Calculated properties

When bis(cyclopentadienyl)nickel adsorbed on a full inhibitor layer of (dimethylamino)trimethylsilane (bound by SiMe3(NMe2) + H* → SiC3H9* + C2H7N; 2.8 per nm²), less one molecule per cell, on amorphous SiO2 with 4.1 OH per 100 Å² of surface (supercell area of 1.45 nm²) is calculated with transition-state theory on rev-vdW-DF2//r2SCAN+rVV10 (remark: not checked against measurements; one patch of a glass that a learned potential made; the slab has a lower form; with estimated vibrations), the activation energy for molecular desorption from the Arrhenius equation at 250 °C is 0.52 eV, the log10 of the molecular desorption rate constant in s⁻¹ at 150 °C is 10.0, the log10 of the molecular desorption rate constant in s⁻¹ at 250 °C is 11.2 and the log10 of the molecular desorption rate constant in s⁻¹ at 350 °C is 12.0.